Simulation summary

We ran r2SCAN+U on CrW2O6 [P3] and found that its density of states effective mass for electrons is 5.8 m_0, its effective density of states in the conduction band at 300 K is 3.5e+20 cm^-3, its separation between the lowest conduction band and the next one of the same spin is 0.05 eV, its E_CBM(opposite spin) − E_CBM is 0.79 eV, its hole mass is 3.3 m_0 and its hole density-of-states effective mass is 4.5 m_0. When Ca2AsP [P3m1] is calculated with r2SCAN+rVV10, the density of states effective mass for electrons is 0.57 m_0, the effective density of states in the conduction band at 300 K is 1.1e+19 cm^-3, the energy separation to the next conduction band is 2.48 eV, the hole mass is 0.54 m_0, the hole density-of-states effective mass is 0.85 m_0 and the effective density of states for holes at T = 300 K is 2e+19 cm^-3.